DFT results

Within harmonic transition-state theory on RPBE//rev-vdW-DF2, the elementary step *MoO2Br2 → *MoO2Br + *Br on tetragonal-phase MoSi2(110) with mixed Mo/Si termination (remark: it probably has a faster way to split) is found to have a log₁₀ of the forward rate constant kf (s⁻¹) at 200 °C of 11.1, a log₁₀ of the forward rate constant kf (s⁻¹) at 300 °C of 11.4, a log₁₀ of the forward rate constant kf (s⁻¹) at 400 °C of 11.7, a common logarithm of the rate constant of the back reaction in s⁻¹ per site, at 300 °C and unit coverages of 9.8 and a log10 of the fraction of gas-phase collisions with the surface that lead to reaction at 300 °C of 0.0.
the reaction Mo((CH3)3CN)2(N(CH3)2)2* → Mo((CH3)3CN)(N(CH3)2)2* + (CH3)3CN* on Mo(321) precovered with 7.8 O per nm² (1.67 nm² cell) was studied in harmonic transition-state theory on r2SCAN+rVV10//rev-vdW-DF2 (remark: the same calculation in rev-vdW-DF2 missed its lab check on clean surfaces' barriers; the layer rearranges into a higher form than its reference, and a lower one may exist; it may split as it lands; may be too fast, as any rise to the separated fragments isn't counted), where its log₁₀ of the forward rate constant kf (s⁻¹) at 200 °C equals 8.0, its log₁₀ of the forward rate constant kf (s⁻¹) at 300 °C equals 9.1 and its log₁₀ of the forward rate constant kf (s⁻¹) at 400 °C equals 9.9.
Within harmonic transition-state theory on optB88-vdW//rev-vdW-DF2, O2(a) → 2 O(a) over Ru(0001) predosed with Cl to 5.9 atoms/nm² (slab area 1.02 × 10⁻¹⁴ cm² per cell) (remark: the same calculation in rev-vdW-DF2 missed its lab check on clean surfaces' barriers) is found to have a log₁₀ of the forward rate constant kf (s⁻¹) at 200 °C of 12.9, a log₁₀ of the forward rate constant kf (s⁻¹) at 300 °C of 13.0, a log₁₀ of the forward rate constant kf (s⁻¹) at 400 °C of 13.0 and a common logarithm of the rate constant of the back reaction in s⁻¹ per site, at 300 °C and unit coverages of -15.8.
the fragmentation of adsorbed SiH3CH3 into adsorbed SiH2CH3 and one hydrogen adatom on the Si-terminated (111) face of C54 TiSi2 precovered with chlorine at an areal density of 10.3 atoms/nm² (slab area 1.36 × 10⁻¹⁴ cm² per cell) was studied in harmonic transition-state theory on optB88-vdW//rev-vdW-DF2 (remark: the same calculation in rev-vdW-DF2 missed its lab check on clean surfaces' barriers; the surface itself rearranges; the layer rearranges into a lower form than its reference; the layer has a lower arrangement that the search missed; the barrier may be too high, as the path starts above the reactants' lowest state; counts from the reactant's rearranged layer; the top may be too high, as its layer is in a higher form than the reactant's; may include a further rebuilding of the surface), where its log₁₀ of the forward rate constant kf (s⁻¹) at 200 °C equals -6.3, its log₁₀ of the forward rate constant kf (s⁻¹) at 300 °C equals -3.3 and its log₁₀ of the forward rate constant kf (s⁻¹) at 400 °C equals -1.1.
the reaction SiH2I2* → SiHI2* + H* on Si-terminated TaSi2(10-12) precovered with 7.9 CH3 per nm² (1.53 nm² cell) was studied in harmonic transition-state theory on r2SCAN+rVV10//rev-vdW-DF2 (remark: the same calculation in rev-vdW-DF2 missed its lab check on clean surfaces' barriers; the surface itself rearranges; an adsorbed state may be short-lived; it may split as it lands; the layer has a lower arrangement that the search missed; the saddle is mainly another motion than the bond's breaking), where its log₁₀ of the forward rate constant kf (s⁻¹) at 200 °C equals 6.9, its log₁₀ of the forward rate constant kf (s⁻¹) at 300 °C equals 7.9 and its log₁₀ of the forward rate constant kf (s⁻¹) at 400 °C equals 8.6.
Within harmonic transition-state theory on r2SCAN+rVV10//rev-vdW-DF2, SiH2I2* → SiH2I* + I* over Si-terminated CoSi2(111) in the presence of 3.4 acetylacetonate (acac) per nm² (1.49 nm² cell, acac: acetylacetonate) (remark: the same calculation in rev-vdW-DF2 missed its lab check on clean surfaces' barriers; the surface itself rearranges; the layer rearranges into a lower form than its reference; the layer has a lower arrangement that the search missed; counts from the reactant's rearranged layer; the top may be too high, as its layer is in a higher form than the reactant's; the barrier may be too low, as DFT didn't follow the whole path; a lower path may have been missed) is found to have a log₁₀ of the forward rate constant kf (s⁻¹) at 200 °C of -1.8, a log₁₀ of the forward rate constant kf (s⁻¹) at 300 °C of 0.6 and a log₁₀ of the forward rate constant kf (s⁻¹) at 400 °C of 2.2.
the Langmuir–Hinshelwood step acac(a) + CH3CH2OH(a) → Hacac(a) + CH3CH2O(a) over Pt(111) (Hacac: acetylacetone (enol), acac: acetylacetonate) was studied in harmonic transition-state theory on optB88-vdW//rev-vdW-DF2 (remark: the same calculation in rev-vdW-DF2 missed its lab check on barriers), where its log10 of the forward rate constant in site⁻¹ s⁻¹ at 200 °C and unit coverages equals 9.7, its log10 of the forward rate constant in site⁻¹ s⁻¹ at 300 °C and unit coverages equals 10.2, its log10 of the forward rate constant in site⁻¹ s⁻¹ at 400 °C and unit coverages equals 10.5 and its common logarithm of the rate constant of the back reaction in s⁻¹ per site, at 300 °C and unit coverages equals 13.1.
Within harmonic transition-state theory on r2SCAN+rVV10//rev-vdW-DF2, H2O* dissociation to OH* + H* on F/Rh(111) with 11.9 F atoms/nm² (slab area 1.01 × 10⁻¹⁴ cm² per cell) (remark: the same calculation in rev-vdW-DF2 missed its lab check on clean surfaces' barriers; the slab's lower magnetic state isn't used) is found to have a log₁₀ of the forward rate constant kf (s⁻¹) at 200 °C of -13.0, a log₁₀ of the forward rate constant kf (s⁻¹) at 300 °C of -8.3, a log₁₀ of the forward rate constant kf (s⁻¹) at 400 °C of -5.1, a common logarithm of the rate constant of the back reaction in s⁻¹ per site, at 300 °C and unit coverages of 8.8 and a log10 of the reactive sticking coefficient at 300 °C, neglecting site blocking by the layer of -10.8.